PBEsol on r2SCAN geometries predicts that Al on Ta's site (0.3 Å outside the electrode's outer plane; nearest its centre are Al at 0.0 Å, O at 1.8 Å and N at 1.8 Å) in a stack of monoclinic HfO2(001) between TaN(001) electrodes (remark: atoms' shifts narrowly missed their lab check; one small model of the interface; the stack has a lower, rebuilt form; includes a wider rearrangement of the stack) has a defect-induced Ta 4f core-level binding-energy shift without final-state effects, for an individual atom 3.0 Å from the defect centre of -0.03 eV, a defect-induced O 1s core-level binding-energy shift without final-state effects, for an individual atom 3.0 Å from the defect centre of 0.23 eV, a defect-induced N 1s core-level binding-energy shift without final-state effects, for an individual atom 3.1 Å from the defect centre of -0.44 eV, a defect-induced Hf 4f core-level binding-energy shift without final-state effects, for an individual atom 3.2 Å from the defect centre of 0.27 eV, a defect-induced N 1s core-level binding-energy shift without final-state effects, for an individual atom 3.2 Å from the defect centre of 0.02 eV and a defect-induced N 1s core-level binding-energy shift without final-state effects, for an individual atom 3.4 Å from the defect centre of -0.17 eV.